First-principles data

CuGa₃Al₂O₈ [Imm2, No. 44] by HISS -> calculated energy of the lowest unoccupied state relative to the highest occupied state 2.301 eV
Ga2B4As3Sb3 [P3m1], neutral Ga vacancy (next to 4 As), 36-atom cell by r2SCAN meta-GGA -> calculated energy of the lowest unoccupied state relative to the highest occupied state 0.000 eV
Pb5Sn2Se6Te [P1] by DFT-LDA -> calculated energy of the lowest unoccupied state relative to the highest occupied state 0.040 eV
Ge₅Si [P2/m, No. 10], neutral vacant Ge site (site 1 of 5), supercell of 72 atoms by r2SCAN meta-GGA -> calculated energy of the lowest unoccupied state relative to the highest occupied state 0.000 eV
ε-In₂S₃, Bi-on-S substitution, 1/18 substitution by HSEsol -> calculated energy of the lowest unoccupied state relative to the highest occupied state 0.000 eV, net μ_spin per cell 1 μ_B, highest spin moment of any atom 0.283 μ_B
BaCaAu₂Sb₂ [P-3m1, No. 164], neutral vacant Ca site, supercell of 24 atoms by DFT-LDA -> calculated energy of the lowest unoccupied state relative to the highest occupied state 0.000 eV
LaGe₂NbO₈ [I-4, No. 82], neutral vacant Ge site (site 2 of 2), supercell of 60 atoms by HSE06 hybrid DFT -> calculated energy of the lowest unoccupied state relative to the highest occupied state 2.231 eV, net μ_spin per cell 4 μ_B, highest spin moment of any atom 0.541 μ_B
HgSnS [P-1, No. 2], neutral Hg-on-Sn antisite defect, supercell of 36 atoms by r2SCAN meta-GGA -> calculated energy of the lowest unoccupied state relative to the highest occupied state 0.000 eV